amorphous In-Ga-O with In:Ga = 1:1, H atom (of a hydroxyl; nearest O at 0.995 and 1.54 Å; its O has In at 2.11 Å (which has 5 O), In at 2.18 Å (5 O), In at 2.27 Å (6 O)) at interstitial H (charge -1; as a hydroxyl; nearest metals Ga at 2.3 Å, Ga at 2.6 Å, In at 2.6 Å, Ga at 2.7 Å and In at 2.7 Å)
functional: HSE06 on r²SCAN geometries
remark: such values missed their lab check, which had only other elements; a learned potential made the glass; metals trap two of the electrons, and in HSE06 such forms are almost never as stable as charge +1; includes a lasting rearrangement of the glass
²H quadrupole coupling constant C_Q: 0.193 MHz
η (EFG): 0.07

amorphous In-Zn-O with In:Zn = 5:1, Zn atom (bonded to 4 O; 2.71 Å from the defect) at an O vacancy (charge 0; the missing O was bonded to 2 In and 1 Zn; nearest metals Zn at 1.7 Å, In at 2.1 Å, In at 2.5 Å, Zn at 2.7 Å and In at 3.0 Å)
functional: DFT (r2SCAN)
remark: such values missed their lab check; a learned potential made the glass; it may ionize in a larger cell; the sign means little, as η is near 1
⁶⁷Zn quadrupole coupling C_Q (eQV_zz/h): -19.5 MHz
η (EFG): 0.99